Calculated properties

Formula; Case; Functional; Result
gaseous Y(bipy)(C6H9O2)3 (C6H9O2 has SMILES CCC(=O)C=C(C)[O-]); from the crystal with space group P21/c, Z = 4 per primitive cell, hypothetical packing taken from the Er analogue; rev-vdW-DF2; "dipole moment 6.19 D; mean Y–O bond distance 2.312 Å; mean Y–N bond distance 2.581 Å"
gaseous MoH(OSiF(OSiH3)2)(MeCp)(CO)(NO); -; ωB97X-D3(BJ); dipole moment 5.69 D